Calculated properties

Calculations on a Cl atom (bonded to Cl, and to Ga of the surface) of intact adsorbed Cl2 on bare, unpassivated (110) GaAs (θ = 0.74 nm⁻²) with r2SCAN ΔSCF on r2SCAN+rVV10 geometries (remark: not checked against measurements; at best metastable, as a reacted form is lower) yield an initial-state part of the Cl 2p3/2 shift (relative to Cl bonded to Cl in gaseous Cl2) of -0.13 eV.